First-principles data

According to rSCAN, MoSiB4 (space group P6/mmm) has a computed band gap of 0.00 eV.